Compound	Symmetry	Case	Theory	Remark	Result	experiment
Co	Fd-3m	-	GGA-PBEsol	-	density of electronic states g(E) within roughly 0.2 eV on either side of the Fermi level 1.172 states/eV per atom; spin polarisation in the vicinity of the Fermi level -70.71 %; largest on-site spin moment 1.820 μB	Co (phase not stated): ordered moment 1.71 μB (for Co, spin moment, 3d plus 4s, neutron diffraction)
YGa3O6 (yttrium gallium oxide)	R3	under biaxial strain of -1% in the (0001) plane	GGA-PBE	-	calculated bandgap energy 2.77 eV	-
VTe2	-	sheet	MACE-MPA-0 (machine-learned potential)	-	average two-dimensional elastic modulus E2D 35.87 N/m	-
Ge1 Hf1 O8 Ti2	Imm2	in the HfSn2GeO8 lattice	PBE+U	-	calculated min. direct gap 1.393 eV	-
In3GaN4 (indium gallium nitride)	Cm	under biaxial strain of -2.4% in the (001) plane	CHGNet 0.3.0 (machine-learned potential)	-	volume 14.6 Å³ per atom	-
Mo-Ru compound MoRu	P-6m2	under biaxial strain of +1.2% in the (0001) plane	PET-OMAD-S (machine-learned potential)	-	volume 14.5 Å³ per atom	-
Zr-Co-Ni-In compound Zr9CoNi6In14	Fm-3m	-	GGA-PBE	-	largest on-site spin moment 1.550 μB	-
Ca1 Cu2 Ge1 Se4	I-4	in the CaCu2SnSe4 lattice	GGA-PBEsol	doubtful: the gap is so narrow that the bands may be crossed or inverted	calculated bandgap energy 0.14 eV	-
InAl5N6	Cm	-	mBJ	-	calculated min. direct gap 3.615 eV	-
HfS2	-	sheet	HSEsol	-	VBM depth below vacuum 7.03 eV	-
MnGeSSe	Pm	-	LDA	-	net magnetization 1.18 μB per atom	-
In5Al3N8 (indium aluminum nitride)	C2/m	under biaxial strain of -0.5% in the (010) plane	SevenNet-l3i5 (machine-learned potential)	-	volume 11.3 Å³ per atom	-
Ge1 Ru4 Si3	R3	-	r²SCAN	doubtful: the gap is so narrow that the bands may be inverted	harmonic mean of the directional hole effective masses 1.234 m0	-
Pb4SSe2Te	Pm	-	rev-vdW-DF2	-	formation energy per atom -0.52 eV/atom	-
Ca-Zn-Co-Al compound CaZnCo2Al8	Cmmm	-	MACE-MPA-0 (machine-learned potential)	-	minimum optical phonon frequency ω_min at the Γ point (imaginary modes negative) 62.71 cm⁻¹	-
Al6 S1 Se5	-	2D form	SCAN	doubtful	electron effective mass 0.51 m0	-